Calculated properties

Crystal & Symmetry & System & Method & Remark & Surface energy γ [J/m^2] & experimental value \\
\hline
monoclinic Cr3Fe2 & C2/m & (100) face, 5.7-Å-thick slab & DFT (LDA) & - & 3.7 & - \\
orthorhombic IrAgSi2 & Pmn21 & (100) face, 7.1-Å-thick slab & rev-vdW-DF2 & doubtful: it includes the strain energy of another functional's geometry & 1.0 & - \\
trigonal ScAlN2 & P3m1 & (11-20) face, 8.3-Å-thick slab & PET-OMAD-S (machine-learned potential) & - & 1.5 & - \\
monoclinic Sn2Ge2SeTe3 & Cm & (010) face, 10.8-Å-thick slab & DFT-PBE & - & 0.2 & - \\
Y2O3 & R-3c & (0001) surface, 5.0 Å film & DFT-PBE & - & 1.3 & Y2O3 (cubic, Ia-3): mean surface energy 1.66 J/m² (surface enthalpy) \\
LiPN2 & I-42d & (110) surface, 6.4 Å film & PBE+D3(BJ) & doubtful: it includes the strain energy of another functional's geometry & 2.4 & - \\
YScN2 & P4/mmm & (110) surface, 16.6 Å film & WC & doubtful: it includes the strain energy of another functional's geometry & 1.1 & - \\
rhombohedral diindium trioxide & - & (0001) face, 4.9-Å-thick slab & PBE+rVV10L & doubtful: it includes the strain energy of another functional's geometry & 1.3 & - \\
Au & Im-3m & (110) surface, 6.9 Å film & EAM (force field) & - & 0.8 & Au (fcc, Fm-3m): mean surface energy 1.4 J/m² (solid surface tension) \\
CrSi & P213 & (001) surface, 11.4 Å film & PET-OMat-S (machine-learned potential) & - & 2.2 & - \\
La4Y2O9 & C2/m & (001) surface, 8.8 Å film & WC & - & 0.7 & - \\
Mg3La & Fm-3m & (110) surface, 10.5 Å film & DFT-PBEsol & - & 0.9 & - \\